First-principles data

crystal & symmetry & case & functional & remark & result \\
\hline
amorphous In-Zn mixed oxide with a molar In-to-Zn ratio of 1:3 & - & O atom (neighbours Zn at 1.91 Å (which has 5 O), Zn at 1.99 Å (4 O), Zn at 2.05 Å (4 O), In at 2.11 Å (5 O)), no defects, quench #4 & HSE06 ΔSCF on r²SCAN geometries & not checked against measurements; a learned potential made the glass & O 1s core-level binding energy shift relative to the O average in the defect-free film -0.12 eV \\
alpha-quartz SiO2 & P3221 & Mg on Si's site next to a vacancy of O, charge 0, atom: O with 1 Si at 1.55 Å and 1 Mg at 1.82 Å, 1.8 Å from the defect & r²SCAN ΔSCF & such values missed their lab check; an unsure alignment & O 1s binding energy shift with respect to the pristine bulk -2.57 eV; initial-state component of the oxygen 1s XPS chemical shift, referenced to the defect-free host -2.37 eV \\
monoclinic hafnium(IV) oxide & P2$_{1}$/c, no. 14 & O$_{i}$–H$_{i}$ pair, charge -1, atom: O with 1 H at 0.97 Å, 3 Hf at 2.17 to 2.37 Å and 6 O at 2.29 to 2.61 Å, part of the defect & HSE06 ΔSCF on r²SCAN geometries & such values missed their lab check & O 1s BE shift referenced to the mean over O sites in the pristine host 0.71 eV \\
amorphous InGaZnO4 (cooled at 270 K/ps) & - & O atom (neighbours Ga at 1.86 Å (which has 5 O), Ga at 1.86 Å (3 O), Ga at 2.16 Å (5 O); 3.13 Å from the defect) at an O vacancy (charge 0; the missing O was bonded to 1 In and 2 Ga; nearest metals Ga at 1.4 Å, Ga at 1.5 Å, In at 2.3 Å, In at 3.3 Å and In at 3.7 Å) & LAK ΔSCF on r²SCAN geometries & not checked against measurements; a learned potential made the glass; includes a lasting rearrangement of the glass & O 1s core-level binding energy shift relative to the O average in the defect-free film 0.19 eV \\
SiO2 on Si(001) under 1.5% biaxial tension & - & O atom (bonded to 2 Si at 1.56 to 1.75 Å with an angle of 161°; 2.3 Å from the defect's centre; 4.9 Å into the amorphous SiO2 from the interface) at interstitial H (charge -1; 5.3 Å into the amorphous SiO2 from the interface) in a stack & HSE06 ΔSCF & atoms' shifts narrowly missed their lab check; one small model of the interface & ΔBE (O 1s, same atom, with defect minus without) -2.77 eV \\
amorphous In-Ga mixed oxide with a molar In-to-Ga ratio of 1:1 & - & O atom (neighbours Ga at 1.83 Å (which has 5 O), In at 2.05 Å (5 O), In at 2.12 Å (5 O)), no defects, quench #4 & HSE06 ΔSCF on r²SCAN geometries & not checked against measurements; a learned potential made the glass & O 1s core-level binding energy shift relative to the O average in the defect-free film -0.32 eV \\
a-HfO$_{2}$-coated WS$_{2}$ monolayer & - & O atom (bonded to 3 Hf at 2.03 to 2.10 Å; 6.3 Å into the amorphous HfO2 from the interface) in a stack & PBEsol ΔSCF on HSE06+D3(BJ) geometries & atoms' shifts narrowly missed their lab check; one small model of the interface & E$_{B}$ − ⟨E$_{B}$⟩ for O 1s (average taken inside the amorphous HfO$_{2}$) 0.00 eV; initial-state (IS) term of the O 1s core-level shift (CLS) with the mean line inside the amorphous HfO$_{2}$ taken as zero -0.05 eV; final-state part of the O 1s CLS (vs. a-HfO$_{2}$ interior mean) 0.05 eV \\
alpha-quartz germanium(IV) oxide & - & H$_{i}$ center, charge +1, atom: O with 1 H at 1.00 Å and 2 Ge at 1.88 to 1.90 Å, 1.0 Å from the defect & PBEsol ΔSCF on r²SCAN geometries & such values missed their lab check & O 1s binding energy shift with respect to the pristine bulk 2.93 eV \\
amorphous SiO$_{2}$ film between (111)-oriented platinum electrodes & - & O atom (bonded to 2 Si at 1.61 to 1.62 Å with an angle of 169°; 4.9 Å into the amorphous SiO2 from the electrode's outer plane) in a stack & LAK ΔSCF on r²SCAN geometries & atoms' shifts narrowly missed their lab check; one small model of the interface; the stack has a lower, rebuilt form; the shift's zero is unsure by a few tenths of an eV & core-level shift (CLS) of O 1s from its mean binding energy in amorphous SiO$_{2}$ between 3 and 5.5 Å from the metal 0.25 eV \\
(001)Si/HfO$_{2}$ structure & - & O atom (bonded to 1 Si at 1.66 Å and 2 Hf at 2.17 to 2.48 Å; 1.0 Å into the amorphous HfO2 from the interface) in a stack & PBEsol ΔSCF on HSE06 geometries & atoms' shifts narrowly missed their lab check; one small model of the interface & E$_{B}$ − ⟨E$_{B}$⟩ for O 1s (average taken inside the amorphous HfO$_{2}$) 0.67 eV; initial-state (IS) term of the O 1s core-level shift (CLS) with the mean line inside the amorphous HfO$_{2}$ taken as zero 0.77 eV; final-state part of the O 1s CLS (vs. a-HfO$_{2}$ interior mean) -0.10 eV \\
α-aluminum(III) oxide & R-3c, no. 167 & Ru$_{i}$ center, charge +2, atom: O with 4 Al at 1.89 to 2.07 Å and 1 Ru at 2.05 Å, 2.0 Å from the defect & r²SCAN ΔSCF & such values missed their lab check & O 1s binding energy shift with respect to the pristine bulk 1.22 eV; initial-state component of the oxygen 1s XPS chemical shift, referenced to the defect-free host 1.73 eV; final-state contribution to the O 1s core-level shift relative to the perfect crystal -0.51 eV \\
Si(100)-(2×1) with every dimer capped by one OH and one H, the OH groups aligned on one side of the row & - & O atom (in C2HF3O2; bonded to C, and to Si of the surface) of reacted CF3COOH (inserted into a surface Si-Si bond), adsorbed at an areal density of 0.85/nm² & HSE06 ΔSCF on r²SCAN+rVV10 geometries & not checked against measurements; other products may be lower & ΔBE(O 1s) vs. O bonded to C in CF$_{3}$COOH(g) -2.94 eV \\